First-principles data

r2SCAN run on Rb₄O₁₅ [P1] (remark: the magnetic order is undecided) finished: magnetic moment = 0.21 μ_B/atom
r²SCAN+U run on NaTiCl₅ [P1] finished: magnetic moment = 0.00 μ_B/atom
r²SCAN+rVV10 run on Li₂CeSe₃ [Cmmm] finished: magnetic moment = 0.00 μ_B/atom
r2SCAN run on Tm₂Yb₅O₈ [R3̄m] (remark: 4f moments left out) finished: magnetic moment = 0.00 μ_B/atom
vdW-DF3-opt2 run on BaCuScSe₃ [Cmcm] finished: magnetic moment = 0.00 μ_B/atom
HSE06 run on HfO2 [Pmn21] finished: magnetic moment = 0.00 μ_B/atom
rev-vdW-DF2 run on ordered CsI₀.₂₅Br₀.₇₅ [Pm3̄m] finished: magnetic moment = 0.00 μ_B/atom
r2SCAN run on La₂MgRuO₆ [R3̄] finished: magnetic moment = 0.20 μ_B/atom